HfO2, O PKA, monoclinic baddeleyite structure, axes a < b < c, β = 99°, bonded to 3 Hf, 192-atom cell at 0 K, kicked along [-1 -0.35 0.36], 68° from pointing at a bonded neighbour, on a line that passes 0.8 Å from the Hf atom 3.5 Å ahead, one trajectory after a recoil of 35.7 eV | RPBE on r2SCAN geometries (remark: not checked against measurements) | maximum potential energy along the trajectory relative to the perfect crystal 24.34 eV
In-Ga-Zn oxide (amorphous, 1:1:4 metal atomic ratio), Zn atom (with a share of the trapped electrons; neighbours O at 1.97, 2.05 and 2.07 Å; nearest metal Zn at 2.50 Å; 1.58 Å from the defect) at an O vacancy holding one H (charge -1; as H on metal; the missing O was bonded to 4 Zn; nearest metals Zn at 1.1 Å, Zn at 1.6 Å, Zn at 2.2 Å, Zn at 3.2 Å and Zn at 3.3 Å) | HSE06 ΔSCF on r2SCAN geometries (remark: not checked against measurements; a learned potential made the glass; metals trap two of the electrons, and in HSE06 such forms are almost never as stable as charge +1; includes a lasting rearrangement of the glass; without the cell's charged background, about 0.2 eV higher per unit of positive charge) | ΔEB(Zn 2p) with respect to the pristine-film Zn average 0.03 eV
cleavage of free AlF2Cl⁺ into AlFCl and F with the charge retained on the F fragment | ωB97M-V//ωB97X-D3(BJ) (remark: not checked against measurements) | D(0 K) 11.86 eV
the reaction Sc(CH3)Cl2* → ScCl2* + CH3* on Al/Sc-terminated Al3Sc(111) | harmonic transition-state theory on RPBE//rev-vdW-DF2 | decadic logarithm of the forward rate coefficient in s⁻¹ at 200 °C 6.8 | decadic logarithm of the forward rate coefficient in s⁻¹ at 300 °C 7.9 | decadic logarithm of the forward rate coefficient in s⁻¹ at 400 °C 8.7 | log₁₀(k_−1/s⁻¹), reverse step, per site with θ = 1 for each reacting adsorbate, T = 300 °C 9.0
H_i in a-InGaZnO4 (quench rate 270 K/ps), O bonded to In ×1, Ga ×1 and Zn ×1, mean of such sites | DFT-r2SCAN (remark: a learned potential made the glass; not checked against measurements) | ΔE vs the average O site for the +1 charge state -0.18 eV
MeSH adsorbed on a free monolayer of MoS2, adsorbed without dissociation, 0.72/nm² | r2SCAN+rVV10 | net charge of the adsorbed species by Bader partitioning 0.04 e | adsorbate-induced shift of the vacuum level -0.17 eV
NH2 adsorbate on Si(111) with a complete Si–Cl termination layer, coverage 0.87 per nm², reacted: its N on 2 Si, inserted into a surface bond, and in the surface 1 Si-Si bond opened | rev-vdW-DF2//r2SCAN+rVV10 (remark: not checked against measurements; electrons probably enter the slab's conduction band, so it's sensitive to the cell and method; other products may be lower) | E_ads for reactive adsorption from the gas phase (negative if exothermic) -1.51 eV
β-Si3N4 (space group P63/m), Se on N's site, on the N site with 3 Si neighbours at a mean 1.73 Å, net spin 1 μB at charge 0 and 0 μB at charge -1 | HISS (remark: one charge is never the lowest (negative U); this method missed its lab check) | trap level Et − Ev (0/-) 4.28 eV | trap depth Ec − Et (0/-) 2.35 eV